Computed values

## zinc-blende carborundum, substitutional Au on the Si site
r2SCAN results
remark: the spin is unsure
no. of unpaired e⁻ (charge +1): 2
no. of unpaired e⁻ (charge 0): 3
no. of unpaired e⁻ (charge -1): 2
Au local moment for q = +1 (PAW sphere): 0.36 Bohr magnetons
Au local moment for q = 0 (PAW sphere): 0.54 Bohr magnetons
Au local moment for q = -1 (PAW sphere): 0.39 Bohr magnetons

## 3R-moly disulfide (space group R3m), substitutional Si on the S site, substitutional site 3a, coordination number 3 with Mo ligands, mean bond length at the site 2.40 Å
r²SCAN+rVV10 results
remark: a lower state may be missing
no. of unpaired e⁻ (charge 0): 0.0
no. of unpaired e⁻ (charge -1): 1
no. of unpaired e⁻ (charge -2): 0.0
Si local moment for q = -1 (PAW sphere): 0.24 Bohr magnetons